r2SCAN run on trigonal In₄NSb₃ (P3m1, #156) finished: density ρ = 5.803 g/cm^3, mean nearest-neighbour distance = 2.585 Å, lattice parameter a = 4.371 Å, unit-cell parameter c = 14.50 Å, average distance from the N site to its 4 nearest neighbors = 2.456 Å